LiMnBO3 in P-6
functional: r2SCAN+U and HSE06
electronic permittivity: 2.96
ionic permittivity: 4.18
refractive index: 1.72
birefringence: 0.049
reflectance below the gap: 0.070
electronic polarisability: 5.70 Å³ per formula unit

La$_2$TiVO$_6$ (lanthanum titanium vanadium oxide) in P2$_1$/c, monoclinic, at T = 600 K
functional: r2SCAN+U
frequency below which heat is carried in 100 nm grains (50%): 59 cm-1
frequency below which heat is carried in 100 nm grains (90%): 245 cm-1

Ca$_2$(AsO$_4$)Cl in Pbcm, orthorhombic
functional: DFT-r2SCAN
remark: without LO-TO splitting
top optical phonon: 877 cm⁻¹

PbCrO(BO$_3$) in Pnma, orthorhombic, at T = 300 K
functional: r2SCAN+U
frequency below which heat is carried in 100 nm grains (50%): 58 cm-1
frequency below which heat is carried in 100 nm grains (90%): 306 cm-1

bismuth pyrotitanate in C2/m, monoclinic, conduction electrons
functional: HSE06 with spin–orbit coupling
highest power factor over relaxation time (300 K): 4.5 ×10¹⁰ W/(m K² s)
highest power factor over relaxation time (600 K): 13 ×10¹⁰ W/(m K² s)
highest power factor over relaxation time (900 K): 21 ×10¹⁰ W/(m K² s)

dicalcium phosphate in P1, triclinic
functional: DFT-r2SCAN
strongest infrared line: 2520 cm-1
strongest infrared line's intensity: 1658 km/mol
total infrared intensity: 7655 km/mol
highest polar longitudinal frequency: 2930 cm-1

NdTa$_3$O$_9$ (neodymium tantalum oxide) in P2$_1$/m, monoclinic
functional: DFT-r2SCAN
remark: has imaginary modes; without LO-TO splitting
top optical phonon: 962 cm⁻¹

stannite Cu2HgSnSe4 in I-42m
functional: DFT-r2SCAN
rms displacement along one axis at 0 K (Cu): 0.055 Å
rms displacement along one axis at 0 K (Hg): 0.045 Å
rms displacement along one axis at 0 K (Sn): 0.039 Å
rms displacement along one axis at 0 K (Se): 0.044 Å